borosilicate glass with an atomic ratio B:Si = 4:15 (modeled as Si₃₀B₈O₇₂), reaction Si-O + NH3 → Si-NH2 + H-O of one molecule with one Si-O bond, at one 1.63 Å bond picked for a low transition state and for a low product, with the attacked Si bonded to 4 O, and the leaving O to 1 B and 1 Si at an angle of 137° to the bond
functional: r2SCAN+rVV10
remark: not checked against measurements; the glass is a bond-switching model
reactant complex energy with respect to the isolated molecule and the empty glass: -0.30 eV

the aqueous cleavage of the Si-O bond of Si(CH2Cl)(CH3)2-OSiH3 (a cluster model of a silylated oxide or low-k film) by HF2⁻, 3 further explicit waters, etchant at 1 mol/L, associative path
functional: ωB97M-V/SMD//B3LYP-D4
remark: this method missed its lab check
effective activation Gibbs energy at 25 °C (maximum rise above the lowest preceding minimum, reactants included): 75.4 kJ mol⁻¹
log10(k_Eyring/s⁻¹) per bond at 25 °C with 1 mol/L etchant: -0.4
log k2 (Eyring, per bond, k2 in M⁻¹ s⁻¹, 25 °C, infinite dilution): -0.4

amorphous oxide with a metal composition of In:Ga:Zn = 1:3:2, 11 O atoms (those within 4 Å of the defect) at an O vacancy (charge 0; the missing O was bonded to 1 In and 2 Ga; nearest metals Ga at 1.6 Å, Ga at 1.8 Å, In at 2.5 Å, Ga at 3.0 Å and Zn at 3.2 Å)
functional: r2SCAN
remark: not checked against measurements; a learned potential made the glass
average O 1s XPS binding-energy shift (initial-state approximation, referenced to the same atoms without the defect): 0.14 eV

otherwise clean Ge(001)-2×1, reaction GeH3* → GeH2* + H* (decomposition of an adsorbed fragment; the group's H moves to a surface Ge atom that is three or more bonds from its site) at the two atoms of one dimer (Ge-GeH3 and Ge-H), 2.56 nm² cell
functional: rev-vdW-DF2//r2SCAN+rVV10
remark: not checked against measurements
reaction energy (ΔE_rxn): 0.50 eV
best-site reaction energy to the product, among the sites sampled: -0.25 eV

(NH₂ + H)/Si(100)-(2×1) with one pair on every dimer and all pairs oriented alike along the row, band of the C-C stretch of CH3 bonded to C (mixed with the rock of CH3 bonded to C; the higher in wavenumber of 2 such; one mode per cell) at the reacting site after the step N-H* + Hf(NEtMe)4 → N-Hf(NEtMe)3* + HNEtMe, A_cell = 1.2 nm²
functional: PBEsol
remark: not checked against measurements; the product may have lower forms; rough, from few k-points
total in-plane IR intensity per cell (both components added): 0.5 km/mol

divanadium nitride in P-31m, trigonal, F bound to the V vacancy, F neighboring 3 V and 1 N, vacancy creation included, reference states: F₂(g) for added F, elemental vanadium for removed V
functional: r2SCAN
remark: not checked against measurements
solution energy without ZPE correction: 0.10 eV
zero-point-corrected energy of solution ΔE_sol: 0.13 eV

monoclinic hafnium oxide in P2₁/c, monoclinic, (Lu_Hf–Cuᵢ) defect complex, charge 0, atom: Cu with 4 O at 1.89 to 2.38 Å, 3 Hf at 2.60 to 2.83 Å and 1 Lu at 2.70 Å, part of the defect
functional: r2SCAN ΔSCF
remark: such values missed their lab check, which had only other elements
Cu 2p BE shift referenced to the copper-on-hafnium defect with charge -3: 3.00 eV
initial-state Cu 2p binding-energy shift with respect to the Cu_Hf defect with charge -3: 3.33 eV
final-state contribution to the Cu 2p core-level shift relative to Cu on the Hf site in charge state -3: -0.33 eV

a-SiO₂ of ordinary density, built by bond switching, containing one interstitial Mo atom, charge q = +2, EF − E_VBM = Eg/2, mean of the per-cell minimum-energy sites
functional: r2SCAN+rVV10 on r2SCAN geometries
remark: not checked against measurements; the glass is a bond-switching model
incorporation energy with respect to bulk Mo: 4.91 eV
dissolution energy with respect to a free Mo atom: -1.07 eV